DFT results

Compound  Space group  Theory  Lowest optical phonon frequency at Γ (imaginary shown as negative) [1/cm]  Phonon-limited basal-plane resistivity at 300 K [micro-ohm cm]  Phonon-limited electrical resistivity ρ_c at 300 K [micro-ohm cm]  Electron-phonon interaction constant lambda  Mean free path of electrons at 300 K [nm]
HfTaNb4N6  P-6m2  DFT (PBEsol)  71.11  21.55  38.80  0.225  10.33